DFT results

PET-OMAD-S (machine-learned potential) predicts that Au5 Ga2 Ge2 [No. 12] has a wavenumber of the lowest-lying optical phonon at the Brillouin zone centre (negative if imaginary) of 37.86 1/cm. HSEsol predicts that a slab cut parallel to the (001) plane of Co2 Ni1 (~10 Å thick ({100} of the parent cubic lattice), outermost Co replaced by Rh) (remark: doubtful) has a density of states within about 0.2 eV of the Fermi energy of 0.377 states/eV per atom and an electron spin polarization in an energy window around EF of -58.19 %.